Calculations on H₂O₂/HF oxidation of the Ge-Ge bond in GeH(GeH₃)₂-GeH₃, a cluster model of germanium, in water (+3 explicit H2O, [preassociated etchant] = 1 M, one-step oxidation) with ωB97M-V/SMD//B3LYP-D4 (remark: this method missed its lab check; the change with temperature is unreliable; B3LYP-D4 and ωB97M-V disagree, so the saddle may be misplaced; probably too high, as this functional overestimates saddles with a long O-O bond; ωB97M-V's barriers for Ge and SiGe are far above those from measured etch rates) yield a largest free energy barrier at 80 °C measured from the reactants or any preceding minimum of 169.5 kJ/mol and a per-bond log10 TST rate (rate in s⁻¹) for 1 M preassociated etchant at T = 80 °C of -12.2. Calculations on the reaction in water of the H₂F₃⁻ anion with the silicon nitride model compound Si(NH₂)(OH)₂-N(SiH₃)₂ to break the Si–N bond (3 extra explicit H2O, [etchant] = 1 M, associative pathway) with ωB97M-V/SMD//B3LYP-D4 (remark: this method missed its lab check; the change with temperature is unreliable; probably overstates the barrier, as another protonated group would leave first; ωB97M-V's Si-N barriers are far below those from measured etch rates) yield a ΔG‡(80 °C, largest rise from reactants or any earlier minimum, incl. off-path) of 34.0 kJ/mol and a log₁₀(k_TST/s⁻¹) per bond (80 °C, [etchant] = 1 M) of 7.8. With ωB97M-V/SMD//B3LYP-D4, we obtain for the aqueous oxidation of the Si-Si bond of Si(NH2)3-SiH3 (a cluster model of silicon-rich nitride) by HO2⁻ (3 additional explicit water molecules, 1 M etchant, stepwise oxidation) (remark: this method missed its lab check; the change with temperature is unreliable) a largest free energy barrier at 80 °C measured from the reactants or any preceding minimum of 48.4 kJ/mol and a log₁₀(k_TST/s⁻¹) per bond (80 °C, [etchant] = 1 M) of 5.7. With ωB97M-V/SMD//B3LYP-D4, we obtain for neutral Si–O bond hydrolysis in Si(OSiH₃)F₂–OSiH₃ (SiO₂ cluster model) in water (2 additional explicit water molecules, pure water, associative mechanism) (remark: this method missed its lab check; the change with temperature is unreliable) a largest free energy barrier at 80 °C measured from the reactants or any preceding minimum of 70.4 kJ/mol, a base-10 logarithm of the per-bond Eyring rate (s⁻¹) in neat water at 80 °C of 2.4, a largest free energy barrier at 160 °C measured from the reactants or any preceding minimum of 86.9 kJ/mol and a base-10 logarithm of the per-bond Eyring rate (s⁻¹) in neat water at 160 °C of 2.5. With ωB97M-V/SMD//B3LYP-D4, we obtain for the aqueous cleavage of the In-N bond of In(OH)2(H2O)-NHIn(OH)2(H2O) (a cluster model of InN) by HF (3 further explicit waters, etchant at 1 mol/L, a path on which the metal first binds the new group) (remark: this method missed its lab check; the change with temperature is unreliable; the metal has fewer neighbors than in many solids, so may react far more easily than its film; the metal may hold too few waters; ωB97M-V's barriers on metals are below measured ones; forms with a further bridge, which can be much lower, were left out) a largest free energy barrier at 80 °C measured from the reactants or any preceding minimum of 59.0 kJ/mol and a log₁₀(k_TST/s⁻¹) per bond (80 °C, [etchant] = 1 M) of 4.1. Calculations on the Si–Cl bond-breaking reaction of Si(SiH₃)₃–Cl, a cluster model for Si following halogen-based etching, with OH⁻(aq) (2 more waters included explicitly, 1 mol dm⁻³ etchant, proceeds directly with no adduct) with ωB97M-V/SMD//B3LYP-D4 (remark: this method missed its lab check; the change with temperature is unreliable; rough, as its top isn't a saddle) yield a largest free energy barrier at 80 °C measured from the reactants or any preceding minimum of 41.9 kJ/mol and a log₁₀(k_TST/s⁻¹) per bond (80 °C, [etchant] = 1 M) of 6.7. With ωB97M-V/SMD//B3LYP-D4, we obtain for the aqueous AlCl₂(H₂O)-NHAl(OH)₂(H₂O) + HF + H₃O⁺ reaction (Al–N cleavage, AlN cluster model) (extra explicit H2O: 3, etchant: 1 mol/L, preassociated, pathway: metal binds incoming ligand first) (remark: this method missed its lab check; the change with temperature is unreliable; the metal has fewer neighbors than in many solids, so may react far more easily than its film; the metal may hold too few waters; ωB97M-V's barriers on metals are below measured ones; forms with a further bridge, which can be much lower, were left out) a largest free energy barrier at 80 °C measured from the reactants or any preceding minimum of 59.1 kJ/mol and a per-bond log10 TST rate (rate in s⁻¹) for 1 M preassociated etchant at T = 80 °C of 4.1. Calculations on the reaction in water in which the HO₂⁻ anion oxidizes the Si–H bond of SiH(OH)₂-H (3 additional explicit water molecules, 1 M etchant, stepwise oxidation) with ωB97M-V/SMD//B3LYP-D4 (remark: this method missed its lab check; the change with temperature is unreliable; probably too high, as this functional overestimates saddles with a long O-O bond) yield a largest free energy barrier at 80 °C measured from the reactants or any preceding minimum of 66.1 kJ/mol and a log₁₀(k_TST/s⁻¹) per bond (80 °C, [etchant] = 1 M) of 3.1. With ωB97M-V/SMD//B3LYP-D4, we obtain for the aqueous cleavage of the Si-O bond of SiF3-OSi(OH)3 (a cluster model of SiO2) by F⁻ (no further explicit waters, etchant at 1 mol/L, associative path) (remark: this method missed its lab check; the change with temperature is unreliable; rough, as its top isn't a saddle; with so few waters the barrier may be far off) a largest free energy barrier at 80 °C measured from the reactants or any preceding minimum of 141.7 kJ/mol and a log₁₀(k_TST/s⁻¹) per bond (80 °C, [etchant] = 1 M) of -8.1. Calculations on the aqueous cleavage of the Si-O bond of Si((CH2)3NH2)(OH)2-OSiH3 (a cluster model of a low-k film or a silane's monolayer) by water (helped by H3PO4) (3 extra explicit H2O, [etchant] = 1 M, associative pathway) with ωB97M-V/SMD//B3LYP-D4 (remark: this method missed its lab check; the change with temperature is unreliable) yield a largest free energy barrier at 80 °C measured from the reactants or any preceding minimum of 67.0 kJ/mol, a log₁₀(k_TST/s⁻¹) per bond (80 °C, [etchant] = 1 M) of 3.0, a largest free energy barrier at 160 °C measured from the reactants or any preceding minimum of 68.9 kJ/mol and a log₁₀(k_TST/s⁻¹) per bond (160 °C, [etchant] = 1 M) of 4.7. With ωB97M-V/SMD//B3LYP-D4, we obtain for HF-mediated Si–Ge bond scission in the SiGe model cluster SiH₂(GeH₃)-GeH₃ in water (6 extra explicit H2O, [etchant] = 1 M, associative pathway) (remark: this method missed its lab check; the change with temperature is unreliable; rough, as its top isn't a saddle; ωB97M-V's barriers for Ge and SiGe are far above those from measured etch rates) a largest free energy barrier at 80 °C measured from the reactants or any preceding minimum of 96.5 kJ/mol and a log₁₀(k_TST/s⁻¹) per bond (80 °C, [etchant] = 1 M) of -1.4. With ωB97M-V/SMD//B3LYP-D4, we obtain for Si–Ge oxidation by H₂O₂(aq) in SiGe modeled as the SiF₃-Ge(SiH₃)₃ cluster (3 additional explicit water molecules, 1 M etchant, stepwise oxidation) (remark: this method missed its lab check; the change with temperature is unreliable; ωB97M-V's barriers for Ge and SiGe are far above those from measured etch rates) a largest free energy barrier at 80 °C measured from the reactants or any preceding minimum of 67.6 kJ/mol and a log₁₀(k_TST/s⁻¹) per bond (80 °C, [etchant] = 1 M) of 2.9. With ωB97M-V/SMD//B3LYP-D4, we obtain for SiF₃–OSiH₃ + H₃O⁺(aq) (Si–O acid hydrolysis, SiO₂ cluster model) (2 extra explicit H2O, [etchant] = 1 M, associative pathway) (remark: this method missed its lab check; the change with temperature is unreliable; probably too high, as the hydronium must stay beside the bond) a largest free energy barrier at 80 °C measured from the reactants or any preceding minimum of 78.2 kJ/mol, a log₁₀(k_TST/s⁻¹) per bond (80 °C, [etchant] = 1 M) of 1.3, a largest free energy barrier at 160 °C measured from the reactants or any preceding minimum of 92.7 kJ/mol and a log₁₀(k_TST/s⁻¹) per bond (160 °C, [etchant] = 1 M) of 1.8. With ωB97M-V/SMD//B3LYP-D4, we obtain for the aqueous oxidation of the Si-Si bond of Si(SiH3)(OH)2-SiH3 (a cluster model of silicon) by H2O2 (no further explicit waters, etchant at 1 mol/L, one-step oxidation) (remark: this method missed its lab check; the change with temperature is unreliable; probably too high, as this functional overestimates saddles with a long O-O bond) a largest free energy barrier at 80 °C measured from the reactants or any preceding minimum of 142.7 kJ/mol and a log₁₀(k_TST/s⁻¹) per bond (80 °C, [etchant] = 1 M) of -8.2. Calculations on the aqueous cleavage of the Si-C bond of Si(OH)3-CH3 (a cluster model of a low-k organosilicate) by HF (1 further explicit water, etchant at 1 mol/L, associative path) with ωB97M-V/SMD//B3LYP-D4 (remark: this method missed its lab check; the change with temperature is unreliable) yield a largest free energy barrier at 80 °C measured from the reactants or any preceding minimum of 171.7 kJ/mol and a log₁₀(k_TST/s⁻¹) per bond (80 °C, [etchant] = 1 M) of -12.5. With ωB97M-V/SMD//B3LYP-D4, we obtain for the cleavage of the Si-N bond in Si(NHSiH₃)F₂-NHSiH₃ (Si3N4 cluster model) by aqueous F⁻ in the presence of NH₄⁺ (reactants plus 3 explicit H2O, preformed etchant complex conc. 1 M, associative mechanism) (remark: this method missed its lab check; the change with temperature is unreliable; a lower path may exist; ωB97M-V's Si-N barriers are far below those from measured etch rates) a largest free energy barrier at 80 °C measured from the reactants or any preceding minimum of 52.2 kJ/mol and a per-bond log10 TST rate (rate in s⁻¹) for 1 M preassociated etchant at T = 80 °C of 5.1. With ωB97M-V/SMD//B3LYP-D4, we obtain for the aqueous cleavage of the Si-B bond of SiF3-BH3⁻ (a cluster model of boron-doped silicon) by F⁻ (3 extra explicit H2O, [etchant] = 1 M, associative pathway) (remark: this method missed its lab check; the change with temperature is unreliable; continuum solvation is poor at so high a charge) a largest free energy barrier at 80 °C measured from the reactants or any preceding minimum of 150.8 kJ/mol and a log₁₀(k_TST/s⁻¹) per bond (80 °C, [etchant] = 1 M) of -9.4. With ωB97M-V/SMD//B3LYP-D4, we obtain for the aqueous cleavage of the Si-Ge bond of SiH2(OH)-Ge(SiH3)3 (a cluster model of SiGe) by F⁻ (3 further explicit waters, etchant at 1 mol/L, associative path) (remark: this method missed its lab check; the change with temperature is unreliable; ωB97M-V's barriers for Ge and SiGe are far above those from measured etch rates) a largest free energy barrier at 80 °C measured from the reactants or any preceding minimum of 44.1 kJ/mol and a log₁₀(k_TST/s⁻¹) per bond (80 °C, [etchant] = 1 M) of 6.3. Calculations on the reaction SiH(SiH₃)₂-SiH₃ + HF (Si-Si cleavage, aqueous, Si cluster model) (6 more waters included explicitly, 1 mol dm⁻³ etchant, proceeds directly with no adduct) with ωB97M-V/SMD//B3LYP-D4 (remark: this method missed its lab check; the change with temperature is unreliable) yield a largest free energy barrier at 80 °C measured from the reactants or any preceding minimum of 126.4 kJ/mol and a log₁₀(k_TST/s⁻¹) per bond (80 °C, [etchant] = 1 M) of -5.8.